Calculated properties

Compound, Symmetry, System, Functional, Result
B1 zinc monoxide, -, "fluorine substitutional on oxygen (F(O)), site fraction 1/16", DFT-PBE, a 4.362 Å; average distance from the impurity site to the 6 nearest atoms 2.282 Å; atomic volume change ΔΩ/Ω0 2.327 %
Ge2Sn3SiN8, Cm, -, DFT-PBE, me* 0.13 m0